First-principles data

Compound & Symmetry & System & Method & Remark & Result \\
\hline
CdCo$_3$O$_4$ & P$\bar{4}$m2, #115 & - & PET-OMat-S (machine-learned potential) & not the ground state & lowest optical phonon at the zone centre (negative if imaginary) 66.63 cm⁻¹ \\
CdMg$_2$S$_2$Se & Imm2, #44 & - & r²SCAN+D4 & - & lowest optical phonon at the zone centre (negative if imaginary) 65.89 cm⁻¹; mean electronic relative permittivity 4.473; long-wavelength refractive index (mean over directions) 2.115 \\
GaB$_3$As$_3$Sb & P3m1, #156 & - & DFT-LDA & - & lowest optical phonon at the zone centre (negative if imaginary) 60.32 cm⁻¹ \\
AlBP$_2$ & P3m1, #156 & under uniaxial strain of +1.5% in the [1$\bar{1}$00] direction & r²SCAN & - & lowest optical phonon at the zone centre (negative if imaginary) 137.8 cm⁻¹; mean lattice thermal conductivity at 300 K 50.83 W/(m K); lattice thermal conductivity across the c axis at 300 K 50.88 W/(m K); lattice thermal conductivity along the c axis at 300 K 50.71 W/(m K); mean lattice thermal conductivity at 300 K with a single isotope of each element 51.46 W/(m K) \\
MgNi$_2$Ga & P4/mmm, #123 & - & SevenNet-l3i5 (machine-learned potential) & - & lowest optical phonon at the zone centre (negative if imaginary) 145.0 cm⁻¹ \\
BiSbSeTe2 & P2/m & - & DFT-LDA & - & lowest optical phonon at the zone centre (negative if imaginary) 45.55 cm⁻¹ \\
TiMo$_2$Se$_6$ & P3m1, #156 & biaxially strained by -1.5% in the (0001) plane, cell otherwise fixed & r²SCAN+D3(BJ) & - & lowest optical phonon at the zone centre (negative if imaginary) 22.43 cm⁻¹ \\
MgGeAs2 & Pna21 & - & HSE & - & lowest optical phonon at the zone centre (negative if imaginary) 57.92 cm⁻¹ \\